Within PBEsol on HSE06 geometries, a Si–Mg defect pair (SiC–MgSi) in 4H-carborundum (4H polytype, charge +1, spin 1/2, on the hexagonal site of Si and the quasi-cubic site of C, about Cs symmetry, nucleus: Si with 4 C at 1.88 to 1.89 Å, 5.0 Å from the atom with the most spin, mean of 2 alike) (remark: this charge is never the stable one; the isotropic part lacks core polarization) is found to have a ²⁹Si Fermi contact term of -14.9 MHz and an A_dip(²⁹Si) (A∥ = A_iso + 2A_dip) of -2.32 MHz.
A Cr–Ga defect pair (Cr_i–Ga_Si) in diamond cubic elemental silicon (charge 0, spin 5/2, about C3v symmetry, nucleus: Si with 4 Si at 2.35 to 2.42 Å and 1 Cr at 2.76 Å, 2.76 Å from the atom with the most spin, mean of 3 alike) was studied in r2SCAN on HSE06 geometries (remark: the isotropic part lacks core polarization), where its ²⁹Si Fermi contact term equals 2.54 MHz and its A_dip(²⁹Si) (A∥ = A_iso + 2A_dip) equals -1.55 MHz.